1. amorphous InGaZnO4, In atom (neighbours O at 2.06, 2.18, 2.20, 2.21, 2.27 and 2.32 Å; nearest metal Ga at 3.08 Å; 6.27 Å from the defect) at an O vacancy holding one H (charge 0; as H on metal; the missing O was bonded to 3 In and 1 Zn; nearest metals Zn at 1.8 Å, In at 2.2 Å, In at 2.4 Å, In at 2.4 Å and Ga at 3.7 Å): r²SCAN (remark: a learned potential made the glass; it may ionize in a larger cell; this form is never the stable one in HSE06) s-projected atomic spin population (PAW sphere) 0.004 electrons, p contribution to the atom's net spin in its projector augmented-wave (PAW) sphere 0.002 electrons, d-orbital spin population in the atom's PAW sphere 0.001 electrons